Simulation summary

derived from a calculation of effective masses (r2SCAN on HSE06+D3's structure, without spin-orbit coupling) run on HfSe2S (space group P21/m) finished: lightest in-plane electron effective mass (r2SCAN) = 0.10 m₀, r²SCAN intralayer electron mass anisotropy ratio (heaviest/lightest direction) = 62.3
derived from a calculation of effective masses (r2SCAN on HSE06+D3's structure, without spin-orbit coupling) run on Hf5Se2S13 (space group P21/m) finished: lightest in-plane electron effective mass (r2SCAN) = 0.07 m₀, r²SCAN intralayer electron mass anisotropy ratio (heaviest/lightest direction) = 714.2